First-principles data

Q: What does DFT (r2SCAN) give for InIr3Ba3 (space group Cmcm, no. 63)?
A: The energy of formation is -0.31 eV/atom.

Q: What does DFT (r2SCAN) give for AgPtBa5 (space group P21/m, no. 11)?
A: The energy of formation is -0.36 eV/atom.

Q: What does DFT (r2SCAN) give for MgSc3N (space group C2/m, no. 12)?
A: The energy of formation is -0.83 eV/atom.

Task: estimate the DFT (r2SCAN) result for Zn2Rh2CaB (space group P4/mmm, no. 123).
Answer: energy of formation -0.54 eV/atom

Task: estimate the r2SCAN+U result for EuFeTeO6 (space group P-31c).
Answer: energy of formation -2.00 eV/atom

Task: estimate the DFT (r2SCAN) result for Sn2Pt2TaLa (space group Pmn21, no. 31).
Answer: energy of formation -0.84 eV/atom

Q: What does DFT (r2SCAN) give for InAu2Pd5 (space group I4/mmm, no. 139)?
A: The energy of formation is -0.30 eV/atom.

Task: estimate the DFT (r2SCAN) result for TiSc3C2Se2 (space group P3m1, no. 156).
Answer: energy of formation -1.31 eV/atom